Calculated properties

Crystal  Space group  System  Functional  Result
Al2CaSrSi2O8F2  C2, #5  -2.25% isotropic strain within the (010) plane  r2SCAN  lowest optical phonon at the zone centre (negative if imaginary) 73.07 cm⁻¹; mean electronic relative permittivity 2.814; long-wavelength refractive index (mean over directions) 1.677
Ti3Te  Pm-3n  -  PET-OMAD-S (machine-learned potential)  lowest optical phonon at the zone centre (negative if imaginary) 98.13 cm⁻¹
intermetallic Ca2NiCu  Amm2, #38  -  PBEsol  lowest optical phonon at the zone centre (negative if imaginary) 127.0 cm⁻¹; electron-phonon coupling constant λ 0.132; electrons' mean free path at 300 K 18.54 nm
Sn3S2Se4  P-3m1, #164  -  rVV10  lowest optical phonon at the zone centre (negative if imaginary) 19.66 cm⁻¹
Mg4SSe2Te  R3m, #160  -  PET-OMat-S (machine-learned potential)  lowest optical phonon at the zone centre (negative if imaginary) 34.60 cm⁻¹
Ga5N2P3  R3m, #160  -  r2SCAN  lowest optical phonon at the zone centre (negative if imaginary) 62.26 cm⁻¹
intermetallic Pt5In  P-62m, #189  -0.8% isotropic strain within the (0001) plane  PET-OMat-S (machine-learned potential)  lowest optical phonon at the zone centre (negative if imaginary) 35.33 cm⁻¹
RbCdTlCl6 (rubidium cadmium thallium chloride)  P312, #149  keeping the CsCdTlCl6 lattice  HSE06  lowest optical phonon at the zone centre (negative if imaginary) 38.16 cm⁻¹
intermetallic CdRu2Al3  P4/mmm, #123  -  r2SCAN  lowest optical phonon at the zone centre (negative if imaginary) 72.09 cm⁻¹
alpha-Ta2C  -  +1.6% (11-20) biaxial strain, out-of-plane dimension fixed  HSE06  lowest optical phonon at the zone centre (negative if imaginary) 119.0 cm⁻¹
Sc2GeS  P63/mmc  -  MACE-MPA-0 (machine-learned potential)  lowest optical phonon at the zone centre (negative if imaginary) 72.46 cm⁻¹
intermetallic Y2PtCd  Fm-3m, #225  -  PET-OMAD-S (machine-learned potential)  lowest optical phonon at the zone centre (negative if imaginary) 47.74 cm⁻¹